With ωB97X-D3(BJ), we obtain for gaseous MoCl(NCMe)2⁺ (quintet, cation of: bis(acetonitrile)chloromolybdenum) a Hirshfeld charge on Mo of 0.63 e, a Hirshfeld charge on Cl of -0.23 e, a least positive Hirshfeld charge on one acetonitrile ligand of 0.28 e, a most positive Hirshfeld charge on one acetonitrile ligand of 0.32 e, a net Hirshfeld spin population at the Mo site of 3.50 and a net Hirshfeld spin population at the Cl site of 0.16.